Computed values

Q: What does DFT-r2SCAN give for a neutral Cu vacancy (14-fold site) in Cu3ZnAl2 (Imma) (24-atom cell, from the pure elements)?
A: The E_f is 0.3 eV.